Simulation summary

Ba2UNbO6 [C2/m]; r2SCAN+U; cell volume per atom: 15.6 A^3/atom